Zn6La2SiGe [No. 38] by N12 -> heat of formation -0.5 eV per atom
Zn4Cu2Mg [No. 166] by SevenNet-0 (machine-learned potential) -> heat of formation -0.1 eV per atom
Al2RhRu [No. 225] by r2SCAN -> heat of formation -1.0 eV per atom
Al2In3P4Sb [No. 160] by PBEsol -> heat of formation -0.2 eV per atom
Cu2STe [No. 122] by LDA -> heat of formation 0.0 eV per atom
Ru5Cr8 [No. 166] by SevenNet-l3i5 (machine-learned potential) -> heat of formation 0.0 eV per atom
Hg3Y [No. 194] by TM (remark: doubtful: it includes the strain energy of another functional's geometry) -> heat of formation -0.5 eV per atom
Ni2Ru3Mo [No. 38] by r2SCAN (remark: doubtful: it includes the strain energy of another functional's geometry) -> heat of formation 0.1 eV per atom